amorphous Si59Sr24La17 oxynitride with 34% N; r²SCAN+rVV10 (remark: a learned potential made the glass); harmonic heat capacity (500 K): 0.608 J/(g K); harmonic heat capacity (600 K): 0.639 J/(g K)
a-Te0.78Sn0.15Se0.07; r²SCAN+rVV10 (remark: a learned potential made the glass); harmonic heat capacity (100 K): 0.173 J/(g K); harmonic heat capacity (150 K): 0.188 J/(g K); harmonic heat capacity (200 K): 0.194 J/(g K); harmonic heat capacity (250 K): 0.197 J/(g K); harmonic heat capacity (300 K): 0.199 J/(g K); harmonic heat capacity (400 K): 0.201 J/(g K)
Co0.49Fe0.4Hf0.11 metallic glass; r2SCAN (remark: a learned potential made the glass); harmonic heat capacity (100 K): 0.203 J/(g K); harmonic heat capacity (150 K): 0.267 J/(g K); harmonic heat capacity (200 K): 0.299 J/(g K); harmonic heat capacity (250 K): 0.316 J/(g K); harmonic heat capacity (300 K): 0.326 J/(g K); harmonic heat capacity (400 K): 0.336 J/(g K)
a-Si-C-N (13 at.% C and 13 at.% N, balance Si, mass density 2.398 g cm⁻³); r²SCAN+rVV10 (remark: a learned potential made the glass); harmonic heat capacity (100 K): 0.252 J/(g K); harmonic heat capacity (150 K): 0.425 J/(g K); harmonic heat capacity (200 K): 0.563 J/(g K); harmonic heat capacity (250 K): 0.665 J/(g K); harmonic heat capacity (300 K): 0.742 J/(g K); harmonic heat capacity (400 K): 0.841 J/(g K)